First-principles data

a-InGaZnO (In:Ga:Zn = 1:2:1), O atom (bonded to 2 Ga and 1 Zn at 1.83 to 2.03 Å), pristine structure from quench run 6
functional: r2SCAN
remark: such values missed their lab check; a learned potential made the glass
quadrupole coupling C_Q of ¹⁷O: 4.57 MHz
field-gradient asymmetry η: 0.33